Task: estimate the r2SCAN+rVV10 result for the reaction [O]* + Mo(CO)6 → [O]Mo(CO)5* + CO at a full inhibitor layer of acetic acid (bound by AcOH → C2H3O* + O* + ½ H2; 3.9 per nm²) on bare Mo(110) (1.54 nm² cell) (remark: not checked against measurements).
Answer: reaction energy to the adsorbed products, relative to the separated reactants -0.82 eV and E(separated products) − E(separated reactants) 0.40 eV

Q: What does transition-state theory on r2SCAN+rVV10 give for the reaction Ru(CO)3(tmm·H)* + H2 → RuH(CO)3* + tmm·H2 on amorphous MoO3 with 4.1 OH per nm² (a model of molybdenum's native oxide), carrying the product of O-H* + Ru(tmm)(CO)3 → O-Ru(CO)3(tmm·H)* (1.46 nm² cell, gas at 10 Pa) (remark: not checked against measurements; one patch of a glass that a learned potential made)?
A: The Arrhenius activation energy at 250 °C, relative to the adsorbed state is 1.35 eV, the log10 of the pre-exponential factor for the reaction from the adsorbed state in s⁻¹ at 250 °C is 10.3, the log10 of the surface reaction rate constant relative to the adsorbed state, k in s⁻¹, T = 250 °C is -2.7, the log10(k_−1/s⁻¹) for the reverse step at 250 °C is -1.8, the Ea for desorption of the gaseous product (Arrhenius, 250 °C) is 0.73 eV and the log₁₀ of the Arrhenius prefactor for desorption of the gaseous reaction product, in s⁻¹, at 250 °C is 17.2.

Task: estimate the r2SCAN+rVV10 result for H2 adsorbed on amorphous Ta₂O₅ carrying chemisorbed O-Ru(EtCp)* (from Ru(EtCp)(NC4H4) + O-H*, pyrrole eliminated), 4.7 OH per nm² (1.27 nm² cell) (remark: one patch of a glass that a learned potential made; the slab has a lower form).
Answer: change in the cell's dipole moment on adsorption (positive if its positive end points outward) 0.00 e Å, ZPE correction to the adsorption energy 0.16 eV and ΔS_ads (harmonic, 250 °C, 1 bar) -122 J/(mol K)

Q: What does transition-state theory on r2SCAN+rVV10 give for the reaction C6H11O* + H* → C6H12O at a full inhibitor layer of 3-hexyne (bound by hexyne + H* → C6H11*; 2.7 per nm²) on amorphous WO₃ slab with a surface OH density of 4.1 per nm², modeling the native oxide on tungsten (1.46 nm² cell) (remark: this method missed its lab check on layers' densities and losses; one patch of a glass that a learned potential made)?
A: The Ea(forward, 250 °C) in the Arrhenius rate law is 1.74 eV, the forward log10 A (A in s⁻¹, 250 °C) is 12.6, the log10 of the forward rate coefficient in s⁻¹ at 250 °C is -4.2, the log10(k_−1/s⁻¹) for the reverse step at 250 °C is 1.2, the Ea for desorption of the gaseous product (Arrhenius, 250 °C) is 1.47 eV and the log₁₀ of the Arrhenius prefactor for desorption of the gaseous reaction product, in s⁻¹, at 250 °C is 19.3.

Q: What does HSE06-D3(BJ)//r2SCAN+rVV10 give for the reaction [C4H9S]* + HfCl4 → Cl* + [C4H9S]HfCl3 at a full inhibitor layer of butanethiol (bound by BuSH + NH2* → C4H9S* + NH3; 3.4 per nm²) on (2×1)-reconstructed Si(100) with each dimer capped by one NH₂ and one H (NH₂ groups all on the same side of the row) (1.18 nm² cell) (remark: not checked against measurements)?
A: The reaction energy to the adsorbed products, relative to the separated reactants is -0.28 eV.

Q: What does transition-state theory on rev-vdW-DF2//r2SCAN+rVV10 give for the reaction Ru(cymene)(chd) → Ru(cymene)* + chd* (Ru(cymene)(chd) = (1,3-cyclohexadiene)(p-cymene)ruthenium) at a full inhibitor layer of bis(dimethylamino)dimethylsilane (bound by SiMe2(NMe2)2 → SiC4H12N* + C2H6N*; 1.1 per nm²), less one molecule per cell, on bare TiN(100) slab (1.78 nm² cell, gas at 10 Pa) (remark: not checked against measurements; with estimated vibrations)?
A: The Arrhenius activation energy at 250 °C, relative to the adsorbed state is 1.20 eV, the log10 of the surface reaction rate constant relative to the adsorbed state, k in s⁻¹, T = 250 °C is 1.0, the log10(k_−1/s⁻¹) for the reverse step at 250 °C is -5.8 and the log10 of the reactive sticking coefficient at 250 °C is -8.2.

Q: What does transition-state theory on rev-vdW-DF2//r2SCAN+rVV10 give for the reaction Ru(chd)(CO)3 → Ru(chd)(CO)2* + CO* (Ru(chd)(CO)3 = tricarbonyl(1,3-cyclohexadiene)ruthenium) at a full inhibitor layer of pyridine (bound by pyridine → C5H4N* + ½ H2; 4.7 per nm²), less one molecule per cell, on clean Cu(111) (1.48 nm² cell, gas at 10 Pa) (remark: not checked against measurements; an unconfirmed saddle; the inhibitors move aside, over an unknown barrier; the product can fall back, so it assumes a further step that takes 1 s; with estimated vibrations)?
A: The log10 of the net turnover frequency in s⁻¹ at 150 °C, neglecting competing reactions is -29.4, the log10 of the net turnover frequency in s⁻¹ at 250 °C, neglecting competing reactions is -26.5 and the log10 of the net turnover frequency in s⁻¹ at 350 °C, neglecting competing reactions is -24.6.

Q: What does HSE06-D3(BJ)//r2SCAN+rVV10 give for the reaction Ge-H* + GeCl4 → Ge-Cl* + GeHCl3 on 2×1 reconstruction of the Si₀.₅Ge₀.₅ (100) surface terminated with one hydrogen per dimerized atom (1.22 nm² cell) (remark: r2SCAN+rVV10 missed its lab check on barriers; a lower path may exist; one random arrangement of the alloy)?
A: The barrier height measured from the adsorbed state is 1.20 eV and the transition-state energy relative to the separated reactants is 0.68 eV.

Task: estimate the transition-state theory on rev-vdW-DF2//r2SCAN+rVV10 result for the reaction RuCpEt(CO)2 → Ru(C5H5)Et(CO)* + CO (RuCpEt(CO)2 = dicarbonyl(cyclopentadienyl)(ethyl)ruthenium) at a full inhibitor layer of bis(dimethylamino)dimethylsilane (bound by SiMe2(NMe2)2 + H* → SiC4H12N* + C2H7N; 2.1 per nm²), less one molecule per cell, on a-SiO₂ with a surface OH coverage of 4.1 per nm² (1.45 nm² cell, gas at 10 Pa) (remark: not checked against measurements; a product has no bond to the surface, and might desorb; from a constrained structure, not a true saddle; one patch of a glass that a learned potential made; the reference layer relaxed to a lower form; the slab has a lower form; with estimated vibrations).
Answer: log10 of the net turnover frequency in s⁻¹ at 150 °C, neglecting competing reactions -25.3, log10 of the net turnover frequency in s⁻¹ at 250 °C, neglecting competing reactions -20.6 and log10 of the net turnover frequency in s⁻¹ at 350 °C, neglecting competing reactions -17.5

Task: estimate the r2SCAN+rVV10 result for bis(cyclopentadienyl)cobalt adsorbed on Ru(0001) surface covered by disordered RuO₂ with 3.8 OH/nm² (Ru native-oxide model) (1.57 nm² cell) (remark: crowded by its periodic images; one patch of a glass that a learned potential made; the adsorbed molecule is an ion).
Answer: change in the cell's dipole moment on adsorption (positive if its positive end points outward) 1.73 e Å, ΔΦ_ads -1.98 eV, ZPE correction to the adsorption energy 0.17 eV and ΔS_ads (harmonic, 250 °C, 1 bar) -207 J/(mol K)

Q: What does transition-state theory on ωB97M-V//r2SCAN+rVV10 give for the reaction O-H* + HfCl4 → O-HfCl3* + HCl at a full inhibitor layer of butyltrihydroxysilane (bound by Si(nBu)(OH)3 + OH* → SiC4H11O3* + H2O; 4.2 per nm²) on a-HfO₂ with a surface OH coverage of 6.7 per nm² (1.19 nm² cell, gas at 10 Pa) (remark: not checked against measurements; an unconfirmed saddle; one patch of a glass that a learned potential made; other bonds change too; the reference layer relaxed to a lower form; with estimated vibrations)?
A: The log10 of the net turnover frequency in s⁻¹ at 150 °C, neglecting competing reactions is -3.6, the log10 of the net turnover frequency in s⁻¹ at 250 °C, neglecting competing reactions is -3.1 and the log10 of the net turnover frequency in s⁻¹ at 350 °C, neglecting competing reactions is -2.8.

Task: estimate the optB88-vdW//r2SCAN+rVV10 result for the reaction Ru(tmm)(CO)3 → Ru(tmm)(CO)2* + CO* (Ru(tmm)(CO)3 = tricarbonyl(trimethylenemethane)ruthenium) at a full inhibitor layer of pyridine (bound by pyridine → C5H4N* + ½ H2; 4.2 per nm²), less one molecule per cell, on clean Pt(111) (1.67 nm² cell) (remark: not checked against measurements; the inhibitors move aside, over an unknown barrier).
Answer: reaction energy to the adsorbed products, relative to the separated reactants -0.82 eV

Task: estimate the rev-vdW-DF2//r2SCAN+rVV10 result for tetrakis(dimethylamido)hafnium adsorbed on a full inhibitor layer of phenol (bound by phenol → C6H5O* + H*; 1.7 per nm²), less one molecule per cell, on a-Si₃N₄ surface bearing 4.3 NH₂ groups and 4.3 NH groups per nm² (1.16 nm² cell) (remark: not checked against measurements; one patch of a glass that a learned potential made; the slab has a lower form).
Answer: adsorption energy of the intact molecule, negative when bound -0.93 eV

Task: estimate the transition-state theory on r2SCAN+rVV10 result for the reaction Hf(NMe2)4 → C8H23HfN4* + H* (by C-H scission; Hf(NMe2)4 = tetrakis(dimethylamido)hafnium) at a full inhibitor layer of butanethiol (bound by BuSH → C4H9S* + H*; 2.5 per nm²), less one molecule per cell, on bare TiC(100) slab (1.21 nm² cell, gas at 10 Pa) (remark: not checked against measurements; crowded by its periodic images; with estimated vibrations).
Answer: log10 of the pre-exponential factor for the reaction from the adsorbed state in s⁻¹ at 250 °C 13.1 and log10 of the surface reaction rate constant relative to the adsorbed state, k in s⁻¹, T = 250 °C -8.2

Task: estimate the rev-vdW-DF2//r2SCAN+rVV10 result for the reaction [C5H14NSi]* + HfCl4 → Cl* + [C5H14NSi]HfCl3* at a full inhibitor layer of (dimethylamino)trimethylsilane (bound by SiMe3(NMe2) → SiC5H14N* + ½ H2; 2.0 per nm²) on clean Rh(111) (0.99 nm² cell) (remark: not checked against measurements; its electronic state is in doubt; r2SCAN+rVV10's magnetism here may be an artefact).
Answer: transition-state energy relative to the separated reactants 0.46 eV, barrier height measured from the adsorbed state 1.07 eV and reaction energy to the adsorbed products, relative to the separated reactants 0.05 eV

Task: estimate the transition-state theory on optB88-vdW//r2SCAN+rVV10 result for the reaction RuO4 → Ru* + O* + O* + O* + O* (in which further bonds part too) on clean Ta(110) (1.23 nm² cell, gas at 10 Pa) (remark: r2SCAN+rVV10 missed its lab check on sticking probabilities; a higher saddle may lie on the way; a lower, reacted state exists; a structure isn't fully relaxed; other bonds change too).
Answer: log10(k_−1/s⁻¹) for the reverse step at 250 °C -11.9 and log10 of the reactive sticking coefficient at 250 °C 0.0